densified SiO2 glass, one HF molecule by r2SCAN on r2SCAN+rVV10 geometries (remark: not checked against measurements; the glass is a bond-switching model) -> solution energy at the lowest site (from the free gas, negative if bound, median over 5 cells) -0.31 eV
silicon oxycarbide (amorphous, 9 at% C, 0 at% H, model formula Si42C10O64), one CO molecule by r2SCAN on r2SCAN+rVV10 geometries (remark: not checked against measurements; the glass is a bond-switching model; for the intact gas, which may also react with the glass) -> solution energy at the lowest site (from the free gas, negative if bound, median over 5 cells) -0.12 eV